* otherwise H-covered InN(000-1), reaction C2H5* + H* → C2H6(g) (recombinative desorption) at two neighbouring top atoms (N-C2H5 and N-H), H on three top atoms in four, 1.30 nm² cell: HSE06-D3(BJ)//r2SCAN+rVV10 (remark: not checked against measurements; its electronic state is in doubt) reaction energy (to the adsorbed products, before desorption) 3.78 eV, desorption energy of the gaseous product 0.31 eV